Within r2SCAN+U, O7 Rb2 Tl2 V2 in P-3m1 is found to have a shear elastic modulus of 19 GPa and an elastic modulus of 47 GPa. Zn5Al2S8 in I-4m2 was studied in HSE, where its calculated minimum vertical gap between the valence and conduction bands equals 3.55 eV. The (201) surface of Th2Se3 in Pnma was studied in r²SCAN, where its surface energy σ equals 0.77 J/m^2. Within r²SCAN, a (01-12)-oriented Fe1 Ir3 Sm2 surface in R-3m is found to have a work function Φ of 3.53 eV.